We ran DFT (r2SCAN) on orthorhombic CdO$_{4}$PbSr (Pmc2$_{1}$, no. 26) and found that its incompressibility is 121 GPa.

When tetragonal B$_{2}$CaF$_{8}$ (I4$_{1}$/acd, no. 142) is calculated with DFT (r2SCAN), the incompressibility is 27 GPa.